DFT results

[PW91] Al3InPAs3 [#38]: excess enthalpy over a mechanical mixture of Amm2 In4PAs3 and Amm2 Al4PAs3 = 10.35 meV per atom